DFT results

loss of NH2 from TiCl2(NH2)2 to give TiCl2(NH2) in the gas phase | ωB97M-V//ωB97X-D3(BJ) (remark: not checked against measurements) | bond dissociation energy at 0 K: 3.27 eV
homolytic cleavage of the Ag–Br bond in gaseous AgBr | r2SCAN-D4//ωB97X-D3(BJ) (remark: not checked against measurements; includes a large, rough spin-orbit shift) | bond dissociation energy at 0 K: 2.84 eV
the gas-phase dissociation WH6 → WH5 + H | B2GP-PLYP-D3(BJ)//ωB97X-D3(BJ) (remark: not checked against measurements) | bond dissociation energy at 0 K: 2.69 eV
the gas-phase dissociation Si(vinyl)F → Si(vinyl) + F | CCSD(T)//ωB97X-D3(BJ) (remark: not checked against measurements) | bond dissociation energy at 0 K: 6.30 eV